ωB97M-V//r²SCAN+rVV10 run on fluorinated monoclinic ZrO2(-111), with 18.0 F per nm², reaction Zr* + F* + HCOOH(g) → Zr(HCOO)* + HF(g) at a top Zr atom (originally bonded to 6 F; already out on the surface, 6.4 Å from its lattice site), in a rebuilt form of the surface, 1.33 nm² cell (remark: not checked against measurements; includes a rearrangement of the surface; the surface has many rebuilt forms, and lower ones may exist; the surface is metastable, as it has a lower form) finished: ligand-uptake reaction energy = -0.49 eV
r²SCAN+rVV10 run on α-AlF3(01-12) with one added AlF3 unit, reaction Al* + CH3CN(g) → Al(CH3CN)* at the added Al atom (originally bonded to 5 F), 1.92 nm² cell (remark: not checked against measurements; a state may be metastable) finished: ligand-uptake reaction energy = -0.81 eV
RPBE//r²SCAN+rVV10 run on GaF3(01-12) at its fivefold site, reaction Ga(C2H5)2* + F* + Zn(C2H5)2(g) → Ga(C2H5)3* + ZnF(C2H5)(g) at a top Ga atom (originally bonded to 5 F), 2.01 nm² cell (remark: not checked against measurements; a state may be metastable) finished: ligand-uptake reaction energy = 0.19 eV
r²SCAN+rVV10 run on bare amorphous Al2O3, reaction AlCl3(CO)* + CO(g) → AlCl3(CO)2* at a top Al atom (originally bonded to 3 O), 1.11 nm² cell (remark: not checked against measurements; a state may be metastable; one patch of a glass that a learned potential made) finished: ligand-uptake reaction energy = 0.24 eV
RPBE//r²SCAN+rVV10 run on ZrF4 (β polymorph), (100) surface, reaction Zr(tfac)2* + F* + Htfac(g) → Zr(tfac)3* + HF(g) (tfac = trifluoroacetylacetonate) at a top Zr atom (originally bonded to 6 F), 1.54 nm² slab cell (remark: not checked against measurements; a state may be metastable; crowded by its periodic images) finished: ligand-uptake reaction energy = 2.25 eV